Computed values

According to LDA, MgGa2 in R32 has a density of states within about 0.2 eV of the Fermi energy of 0.329 states/eV per atom.
At the PBEsol+DMFT level, W2MoB2 in P4/mbm, tetragonal shows a largest persistent d-electron local moment in the paramagnet of 0.061 Bohr magnetons, a largest instantaneous d-shell magnetic moment of 1.693 Bohr magnetons and a quasi-particle mass in units of the bare band mass of 1.033.